Calculated properties

Q: What does HISS give for the (101) surface of PdAuIn4 (P4/mmm) (3.7 Å film)?
A: The calculated band gap E_g is 0.00 eV.

Q: What does r2SCAN+D3(BJ)-ATM give for substitutional Sr on the Cd site (Sr_Cd) in tetragonal CdIn2O4 (I41/amd) (on 1 of 4 sublattice sites)?
A: The substitution energy is -3.49 eV.

Q: What does DFT (PBEsol) give for substitutional Cd on the Ga site (Cd_Ga) in tetragonal Sc2Ni4GaGe3 (P-4m2) (on 1 of 4 sublattice sites)?
A: The electronic density of states near the Fermi level (within about 0.4 eV) is 0.643 states/eV per atom.

Q: What does r2SCAN meta-GGA give for Sr6AsPSb2 (Pmm2)?
A: The ΔE_f is -1.28 eV per atom.

Q: What does HSE06 hybrid DFT give for B substituting for Zn in hexagonal Sr₂Zn₂Sb₂O (P6₃/mmc, hexagonal) (1 out of 12)?
A: The calculated occupied-unoccupied gap is 0.000 eV, the total magnetic moment per cell is 0.999 μ_B and the largest single-site spin moment (m_max) is 0.077 μ_B.

Q: What does N12-SX give for the (100) surface of Ge2Si3 (C2/c) (8.7 Å film, hydrogen-capped)?
A: The VBM depth below vacuum is 5.34 eV.

Q: What does DFT (PBEsol) give for cubic Sc6Al2N (Fm-3m)?
A: The ΔE_f is -0.74 eV per atom.

Q: What does HSEsol give for substitutional Ga on the Ge site (Ga_Ge) (5-fold site) in tetragonal LaCoGe3 (I4mm) (on 1 of 15 sublattice sites)?
A: The electronic density of states near the Fermi level (within about 0.4 eV) is 0.263 states/eV per atom.

Q: What does r2SCAN meta-GGA give for tetragonal MgAg2SiS4 (I-42m)?
A: The directionally averaged hole effective mass (harmonic mean) is 1.157 m_0, the Voigt–Reuss–Hill shear modulus is 18.05 GPa, the Young's modulus (Voigt–Reuss–Hill average) is 49.52 GPa, the C11 is 80.74 GPa, the C12 is 57.25 GPa and the C13 is 54.94 GPa.

Q: What does HSE06 hybrid DFT give for a (1 1 0)-oriented tetragonal BeH2 surface (I-42d) (5.6 Å thin film)?
A: The vertical distance between the film's topmost and bottommost nuclei is 5.066 angstrom and the minimum interatomic distance is 1.345 angstrom.

Q: What does DFT (PBEsol) give for tetragonal YScGa (P4/nmm)?
A: The bulk elastic modulus is 66 GPa.

Task: estimate the PET-OMat-S (machine-learned potential) result for substitutional La on the Hf site (La_Hf) in hexagonal Hf2S (P63/mmc) (on 1 of 16 sublattice sites).
Answer: substitution energy 1.38 eV

Task: estimate the DFT-LDA result for a neutral vacancy on the Sc sublattice (V_Sc) (13-fold site) in tetragonal MgSc3Au2 (P4/mmm) (pure-element reservoirs, 54-atom supercell) (remark: doubtful: it includes the strain energy of another functional's geometry).
Answer: defect formation enthalpy ΔH_f 1.45 eV

Task: estimate the r2SCAN meta-GGA result for a (1 0 0)-oriented tetragonal V2WSi2 surface (P4/mbm) (9.7 Å thin film).
Answer: E_surf 2.51 J m⁻²

Task: estimate the r2SCAN+rVV10 result for a neutral vacancy on the Pt sublattice (V_Pt) (6-fold site) in orthorhombic MnPt3O6 (Cmmm) (pure-element reservoirs, 30-atom supercell) (remark: not the ground state; doubtful: it includes the strain energy of another functional's geometry).
Answer: defect formation enthalpy ΔH_f 2.26 eV

Task: estimate the HSE06 hybrid DFT result for Zr substituting for Nb in a sheet of NbSn3S8 (1 in 4).
Answer: calculated widest gap in the density of states around E_F 0.703 eV and calculated occupied-unoccupied gap 0.000 eV

Task: estimate the TPSS result for Ba2Bi2O2Te3 (C2/m) (remark: doubtful: it includes the strain energy of another functional's geometry).
Answer: ΔE_f -1.46 eV per atom

Task: estimate the HSE06 hybrid DFT result for a (0 0 1)-oriented orthorhombic MgScNi surface (Cmcm) (7.5 Å thin film).
Answer: electronic density of states near the Fermi level (within about 0.2 eV) 0.690 states/eV per atom

Q: What does r2SCAN meta-GGA give for a (11-20)-oriented slab of Co3Cu (t_film ≈ 7 Å, surface ∥ parent {110}_cubic, outermost Cu → Ag)?
A: The electronic density of states near the Fermi level (within about 0.2 eV) is 0.742 states/eV per atom, the spin polarisation near the Fermi level is -55.93 % and the largest single-site spin moment (m_max) is 2.063 μ_B.

Q: What does HSE06 hybrid DFT give for a neutral Sr vacancy (site 1 of 5) in Sr5Ca3Si4 (Pm) (24-atom cell) (remark: doubtful: differences from other cells or methods may come from unequal k-meshes, smearings or other settings)?
A: The largest single-site spin moment (m_max) is 0.182 μ_B.

Q: What does HSE06 hybrid DFT give for a (11-20)-oriented rhombohedral CdZn4Se2Te3 surface (R3m) (4.2 Å thin film)?
A: The EA is 2.95 eV.

Q: What does DFT (PBEsol) give for a neutral V vacancy in HfV2P (Cmcm) (24-atom cell)?
A: The electronic density of states near the Fermi level (within about 0.4 eV) is 0.756 states/eV per atom.

Q: What does optPBE-vdW give for the (010) surface of NiCo2Se4 (C2/m) (8.9 Å film)?
A: The E_vac − E_F is 5.20 eV.

Task: estimate the r2SCAN meta-GGA result for monoclinic PbCd3SeS3 (Cm).
Answer: aggregate shear-wave velocity V_S 1.480 km/s and θ_D^el 165.3 K